compound	space group	case	method	remark	calculated band gap E_g [eV]
iron platinum silicide (FePtSi₄)	R3̄m	(112̄0) surface plane, slab thickness = 5.7 Å	DFT-LDA	doubtful	0.00